Calculated properties

ordered Mg₀.₂Zn₀.₈Te (R3m) by HSE06+D3 -> net magnetic moment μ 0.00 μB/atom
MgCN2 (R-3m) by r²SCAN -> net magnetic moment μ 0.00 μB/atom
ScGa₂ intermetallic (P6/mmm) by r2SCAN+rVV10 -> net magnetic moment μ 0.00 μB/atom
Ba₈Ta₉O₂₇ (barium tantalum oxide) (P4/mmm) by r²SCAN -> net magnetic moment μ 0.00 μB/atom
La₂CuTi₄O₁₂ (lanthanum copper titanium oxide) (Cmmm) by HSE -> net magnetic moment μ 0.00 μB/atom
YWSbO₇ (P1̄) by r2SCAN+rVV10 -> net magnetic moment μ 0.00 μB/atom
AgZn₂InSe₄ (silver zinc indium selenide) (I4̄2m) by r2SCAN+rVV10 -> net magnetic moment μ 0.00 μB/atom
Y₂Si (yttrium silicide) (P4/nmm) by r²SCAN -> net magnetic moment μ 0.00 μB/atom